Computed values

DFT-HSE06 gives monoclinic C7H8ClNO (P21/c) a theoretical band-gap energy of 3.46 eV.